Simulation summary

* Ti<sub>3</sub>Cu<sub>4</sub>Al [No. 25], palladium-for-copper substitution (site 3 of 3), 1/16 substitution: DFT-HSE06 DOS within ~0.4 eV of E<sub>F</sub> 0.435 states/eV per atom
* TaNbMoP3 [Amm2]: DFT-HSE06 DOS within ~0.4 eV of E<sub>F</sub> 0.225 states/eV per atom
* Pt2S3 [C2/m], Se substituting for S (site 3 of 3), 1 in 18: GFN1-xTB (tight binding) DOS within ~0.4 eV of E<sub>F</sub> 0.279 states/eV per atom
* V<sub>12</sub>AuGa<sub>3</sub> [No. 47]: r²SCAN+SOC DOS within ~0.4 eV of E<sub>F</sub> 1.289 states/eV per atom
* D022 TaAl3 [I4/mmm], Ag substituting for Ta, 1 in 9: DFT-PBEsol DOS within ~0.4 eV of E<sub>F</sub> 0.238 states/eV per atom
* TaMo<sub>3</sub>S<sub>4</sub>Te<sub>4</sub> [No. 6]: OFR2 DOS within ~0.4 eV of E<sub>F</sub> 0.310 states/eV per atom
* Sc4SiSe3 [I4/mmm], neutral Si vacancy, 32-atom cell: DFT-PBEsol DOS within ~0.4 eV of E<sub>F</sub> 0.485 states/eV per atom
* NbMoPt<sub>14</sub> [No. 123]: HSE12s DOS within ~0.4 eV of E<sub>F</sub> 0.637 states/eV per atom
* ScHf<sub>3</sub>Al<sub>8</sub> [No. 156], tin-for-aluminum substitution (site 3 of 4), 1/24 substitution: DFT (LDA) DOS within ~0.4 eV of E<sub>F</sub> 0.408 states/eV per atom
* Co<sub>3</sub>Pd<sub>2</sub>CuSe<sub>8</sub> [No. 160], bismuth-for-palladium substitution (4-fold site), 1/4 substitution: optB86b-vdW DOS within ~0.4 eV of E<sub>F</sub> 0.520 states/eV per atom
* PtPd<sub>2</sub>In [No. 123], neutral indium vacancy, 32-atom host supercell: DFT-PBEsol DOS within ~0.4 eV of E<sub>F</sub> 0.859 states/eV per atom
* NbW3Se6Te2 [Pm], Ta substituting for W (site 1 of 3), 1 in 6: vdW-DF-cx DOS within ~0.4 eV of E<sub>F</sub> 0.469 states/eV per atom
* paramontroseite VO2 [Pnma], Ru substituting for V, 12.5% Ru: DFT-PBEsol DOS within ~0.4 eV of E<sub>F</sub> 0.503 states/eV per atom, spin polarization near the Fermi level 57.22 %, net magnetic moment of the simulation cell (spin only) 5 Bohr magnetons, largest atomic spin magnetic moment 0.841 Bohr magnetons
* Zr10Ga6C [P-31m], neutral Zr vacancy (site 1 of 3), 34-atom cell: DFT-HSE06 DOS within ~0.4 eV of E<sub>F</sub> 0.596 states/eV per atom
* IrCo<sub>6</sub>Pt [No. 187], neutral platinum-on-cobalt antisite defect (site 1 of 2), 24-atom host supercell: DFT-PBEsol DOS within ~0.4 eV of E<sub>F</sub> 1.097 states/eV per atom, spin polarization near the Fermi level -15.87 %, net magnetic moment of the simulation cell (spin only) 30.54 Bohr magnetons, largest atomic spin magnetic moment 1.688 Bohr magnetons
* Mg<sub>4</sub>Zn<sub>3</sub> [No. 191], cadmium-for-magnesium substitution (14-fold site), 1/24 substitution: r²SCAN+D3(BJ)-ATM DOS within ~0.4 eV of E<sub>F</sub> 0.285 states/eV per atom
* γ-TiAl [P4/mmm]: OFR2 DOS within ~0.4 eV of E<sub>F</sub> 0.855 states/eV per atom
* Sc<sub>5</sub>Ge<sub>3</sub> [No. 193], sodium-for-germanium substitution, 1/12 substitution: GAM DOS within ~0.4 eV of E<sub>F</sub> 0.837 states/eV per atom
* BaSrRhO<sub>3</sub> [No. 12], sulfur-for-oxygen substitution (site 2 of 3), 1/18 substitution: DFT-PBEsol DOS within ~0.4 eV of E<sub>F</sub> 0.400 states/eV per atom
* TaPt<sub>3</sub>S<sub>4</sub>Se<sub>4</sub> [No. 156], iodine-for-sulfur substitution (site 4 of 4), 1/12 substitution: MS1 DOS within ~0.4 eV of E<sub>F</sub> 0.183 states/eV per atom
* CaZnIn<sub>5</sub> [No. 123], yttrium-for-calcium substitution, 1/4 substitution: DFT-HSE06 DOS within ~0.4 eV of E<sub>F</sub> 0.349 states/eV per atom
* NiAgCu<sub>5</sub> [No. 107], neutral copper vacancy (site 4 of 5), 35-atom host supercell: DFT-PBEsol DOS within ~0.4 eV of E<sub>F</sub> 0.586 states/eV per atom
* Sr<sub>2</sub>AuIn<sub>6</sub> [No. 164], tin-for-indium substitution, 1/36 substitution: DFT-HSE06 DOS within ~0.4 eV of E<sub>F</sub> 0.425 states/eV per atom
* Ca<sub>2</sub>Ni<sub>3</sub>CuSi<sub>2</sub> [No. 156]: HISS DOS within ~0.4 eV of E<sub>F</sub> 0.354 states/eV per atom
* Zr<sub>3</sub>PdZn<sub>8</sub> [No. 8], neutral zinc vacancy (site 1 of 4), 36-atom host supercell: r²SCAN+SOC DOS within ~0.4 eV of E<sub>F</sub> 0.570 states/eV per atom
* Au<sub>3</sub>Ag<sub>12</sub>Cu [No. 123], lead-for-silver substitution (site 1 of 5), 1/24 substitution: DFT-HSE06 DOS within ~0.4 eV of E<sub>F</sub> 0.263 states/eV per atom
* YRh3P [I4mm]: TM DOS within ~0.4 eV of E<sub>F</sub> 0.635 states/eV per atom
* V<sub>12</sub>NiSi<sub>3</sub> [No. 47], neutral silicon vacancy (site 2 of 2), 32-atom host supercell: HISS DOS within ~0.4 eV of E<sub>F</sub> 0.663 states/eV per atom
* La<sub>2</sub>NTe [No. 66]: BLYP DOS within ~0.4 eV of E<sub>F</sub> 0.550 states/eV per atom
* Ba<sub>2</sub>SrMnS<sub>6</sub> [No. 225]: DFT-r2SCAN DOS within ~0.4 eV of E<sub>F</sub> 0.706 states/eV per atom, spin polarization near the Fermi level -10.64 %, largest atomic spin magnetic moment 2.879 Bohr magnetons
* beta-LiSn, neutral tin vacancy (site 1 of 2), 24-atom host supercell: DFT (LDA) DOS within ~0.4 eV of E<sub>F</sub> 0.324 states/eV per atom
* Pt<sub>3</sub>In<sub>8</sub>Ga [No. 221], nickel-for-platinum substitution, 1/6 substitution: DFT-r2SCAN DOS within ~0.4 eV of E<sub>F</sub> 0.327 states/eV per atom